Computed values

Within PBEsol, wurtzite AlN with Ca on 8.33% of the cation sites and V on 4.17% of the cation sites (stress-free, one quasi-random Al42Ca4V2N48 cell) is found to have a static permittivity perpendicular to c (at fixed strain) of 9.42 and a static permittivity along c (at fixed strain) of 11.40.
wurtzite AlN with Ca on 16.7% of the cation sites and Ti on 16.7% of the cation sites ((0001) film at +3% biaxial strain, one quasi-random Al32Ca8Ti8N48 cell) was studied in r²SCAN+rVV10 (remark: not checked against measurements), where its static permittivity perpendicular to c (at fixed strain) equals 10.86 and its static permittivity along c (at fixed strain) equals 13.30.
AlN (wurtzite), Lu content 33.3% of cation sites ((0001)-oriented film at -3% biaxial strain, single Al32Lu16N48 special quasirandom structure) was studied in LDA (remark: not checked against measurements), where its static permittivity perpendicular to c (at fixed strain) equals 9.53 and its static permittivity along c (at fixed strain) equals 11.19.
wurtzite AlN with Er on 16.7% of the cation sites (stress-free, one quasi-random Al40Er8N48 cell) was studied in LDA, where its static permittivity perpendicular to c (at fixed strain) equals 9.20 and its static permittivity along c (at fixed strain) equals 11.45.
Al0.83Sc0.17N (wurtzite), Y content 8.33% of cation sites (zero pressure, one Al36Sc8Y4N48 SQS) was studied in HSE06, where its static permittivity perpendicular to c (at fixed strain) equals 9.11 and its static permittivity along c (at fixed strain) equals 12.05.
Within PBEsol, Sr-Ge co-doped wurtzite AlN with 4.17% Sr and 4.17% Ge on the cation sites (zero pressure, one Al44Sr2Ge2N48 SQS) is found to have a static permittivity perpendicular to c (at fixed strain) of 8.76 and a static permittivity along c (at fixed strain) of 10.88.
AlN (wurtzite), La content 16.7% of cation sites ((0001)-oriented film at -3% biaxial strain, single Al40La8N48 special quasirandom structure) was studied in r²SCAN+rVV10 (remark: not checked against measurements), where its static permittivity perpendicular to c (at fixed strain) equals 10.90 and its static permittivity along c (at fixed strain) equals 13.02.
Within r²SCAN+rVV10, Ca-Ge co-doped wurtzite AlN with 16.7% Ca and 16.7% Ge on the cation sites (zero pressure, one Al32Ca8Ge8N48 SQS) is found to have a static permittivity perpendicular to c (at fixed strain) of 9.20 and a static permittivity along c (at fixed strain) of 10.47.
Within PBEsol, wurtzite GaN with Mg on 16.7% of the cation sites and Hf on 16.7% of the cation sites ((0001) film at +2% biaxial strain, one quasi-random Ga32Mg8Hf8N48 cell) (remark: not checked against measurements) is found to have a static permittivity perpendicular to c (at fixed strain) of 11.35 and a static permittivity along c (at fixed strain) of 14.56.
AlN (wurtzite), Gd content 16.7% of cation sites ((0001)-oriented film at +1% biaxial strain, single Al40Gd8N48 special quasirandom structure) was studied in PBEsol (remark: not checked against measurements), where its static permittivity perpendicular to c (at fixed strain) equals 10.07 and its static permittivity along c (at fixed strain) equals 12.50.
Within r2SCAN, Mg-Ge co-doped wurtzite AlN with 12.5% Mg and 12.5% Ge on the cation sites (zero pressure, one Al36Mg6Ge6N48 SQS) is found to have a static permittivity perpendicular to c (at fixed strain) of 8.18 and a static permittivity along c (at fixed strain) of 9.48.
wurtzite AlN with Mg on 16.7% of the cation sites and Ti on 16.7% of the cation sites ((0001) film at +1% biaxial strain, one quasi-random Al32Mg8Ti8N48 cell) was studied in r2SCAN (remark: not checked against measurements), where its static permittivity perpendicular to c (at fixed strain) equals 9.52 and its static permittivity along c (at fixed strain) equals 12.18.
Within HSE06, wurtzite AlN doped with In (25% of all cation sites), with the dopants filling adjacent c-planes in sequence (variable-cell relaxation to zero stress, Al36In12N48 supercell) is found to have a static permittivity perpendicular to c (at fixed strain) of 8.78 and a static permittivity along c (at fixed strain) of 9.56.
Within PBEsol, hexagonal wurtzite Al0.67Sc0.33N with a cation-site Be fraction of 2.08% and an anion-site O fraction of 2.08% (zero pressure, one Al31Sc16BeN47O SQS) is found to have a static permittivity perpendicular to c (at fixed strain) of 9.97 and a static permittivity along c (at fixed strain) of 14.14.
wurtzite GaN with Zr on 6.25% of the cation sites and compensating vacancies on 2.08% of the cation sites (stress-free, one quasi-random Ga44Zr3N48 cell) was studied in LDA (remark: not checked against measurements), where its static permittivity perpendicular to c (at fixed strain) equals 10.42 and its static permittivity along c (at fixed strain) equals 11.81.
wurtzite GaN doped with Sc (33.3% of all cation sites), with the dopants filling adjacent c-planes in sequence (variable-cell relaxation to zero stress, Ga32Sc16N48 supercell) was studied in r2SCAN (remark: not checked against measurements), where its static permittivity perpendicular to c (at fixed strain) equals 11.01 and its static permittivity along c (at fixed strain) equals 11.89.
GaN (wurtzite), Lu content 50% of cation sites (zero pressure, one Ga24Lu24N48 SQS) was studied in PBEsol (remark: not checked against measurements), where its static permittivity perpendicular to c (at fixed strain) equals 11.37 and its static permittivity along c (at fixed strain) equals 15.15.
Within r2SCAN, GaN (wurtzite), Sc content 8.33% of cation sites ((0001)-oriented film at -2% biaxial strain, single Ga44Sc4N48 special quasirandom structure) (remark: not checked against measurements) is found to have a static permittivity perpendicular to c (at fixed strain) of 9.44 and a static permittivity along c (at fixed strain) of 10.80.
wurtzite Al0.75Sc0.25N with Be on 12.5% of the cation sites and compensating vacancies on 4.17% of the N sites (stress-free, one quasi-random Al30Sc12Be6N46 cell) was studied in r²SCAN+rVV10, where its static permittivity perpendicular to c (at fixed strain) equals 9.58 and its static permittivity along c (at fixed strain) equals 15.23.
wurtzite Al0.83Sc0.17N with Ga on 50% of the cation sites (stress-free, one quasi-random Ga24Al16Sc8N48 cell) was studied in LDA, where its static permittivity perpendicular to c (at fixed strain) equals 9.80 and its static permittivity along c (at fixed strain) equals 11.53.
w-ZnO with 2.08% S on the anion sublattice (variable-cell relaxation to zero stress, Zn48O47S supercell) was studied in HSE06 (remark: not checked against measurements), where its static permittivity perpendicular to c (at fixed strain) equals 8.21 and its static permittivity along c (at fixed strain) equals 9.15.
Al0.75Sc0.25N (wurtzite), Ga content 8.33% of cation sites (zero pressure, one Al32Sc12Ga4N48 SQS) was studied in PBEsol, where its static permittivity perpendicular to c (at fixed strain) equals 9.75 and its static permittivity along c (at fixed strain) equals 12.76.
Ca-Zr co-doped wurtzite Al0.75Sc0.25N with 8.33% Ca and 8.33% Zr on the cation sites (zero pressure, one Al28Sc12Zr4Ca4N48 SQS) was studied in r²SCAN+rVV10, where its static permittivity perpendicular to c (at fixed strain) equals 10.11 and its static permittivity along c (at fixed strain) equals 14.58.
wurtzite GaN with Li on 8.33% of the cation sites and P on 8.33% of the cation sites (stress-free, one quasi-random Ga40Li4P4N48 cell) was studied in PBEsol (remark: not checked against measurements), where its static permittivity perpendicular to c (at fixed strain) equals 11.60 and its static permittivity along c (at fixed strain) equals 13.49.
w-Al0.75Sc0.25N with 2.08% As on the anion sublattice (zero pressure, one Al36Sc12N47As SQS) was studied in r²SCAN+rVV10, where its static permittivity perpendicular to c (at fixed strain) equals 9.30 and its static permittivity along c (at fixed strain) equals 12.43.
Al0.67Sc0.33N (wurtzite), Lu content 2.08% of cation sites (zero pressure, one Al31Sc16LuN48 SQS) was studied in LDA, where its static permittivity perpendicular to c (at fixed strain) equals 9.88 and its static permittivity along c (at fixed strain) equals 13.91.
Within HSE06, hexagonal wurtzite Al0.67Sc0.33N with a cation-site Be fraction of 8.33% and an anion-site O fraction of 8.33% (zero pressure, one Al28Sc16Be4N44O4 SQS) is found to have a static permittivity perpendicular to c (at fixed strain) of 9.15 and a static permittivity along c (at fixed strain) of 14.05.
ZnO (wurtzite), Mg content 66.7% of cation sites ((0001)-oriented film at -2% biaxial strain, single Mg32Zn16O48 special quasirandom structure) was studied in r²SCAN+rVV10 (remark: not checked against measurements), where its static permittivity perpendicular to c (at fixed strain) equals 6.03 and its static permittivity along c (at fixed strain) equals 6.82.
Within HSE06, Zn-Si co-doped wurtzite Al0.75Sc0.25N with 4.17% Zn and 4.17% Si on the cation sites (zero pressure, one Al32Sc12Si2Zn2N48 SQS) is found to have a static permittivity perpendicular to c (at fixed strain) of 9.08 and a static permittivity along c (at fixed strain) of 12.10.
Al0.67Sc0.33N (wurtzite), La content 16.7% of cation sites ((0001)-oriented film at +3% biaxial strain, single Al24Sc16La8N48 special quasirandom structure) was studied in r2SCAN (remark: not checked against measurements), where its static permittivity perpendicular to c (at fixed strain) equals 13.82 and its static permittivity along c (at fixed strain) equals 18.55.
Within HSE06, wurtzite GaN with Sr on 8.33% of the cation sites and Ge on 8.33% of the cation sites (stress-free, one quasi-random Ga40Sr4Ge4N48 cell) (remark: not checked against measurements) is found to have a static permittivity perpendicular to c (at fixed strain) of 10.07 and a static permittivity along c (at fixed strain) of 11.35.
wurtzite ZnO with Mg on 33.3% of the cation sites ((0001) film at +1% biaxial strain, one quasi-random Zn32Mg16O48 cell) was studied in r2SCAN (remark: not checked against measurements), where its static permittivity perpendicular to c (at fixed strain) equals 7.48 and its static permittivity along c (at fixed strain) equals 8.62.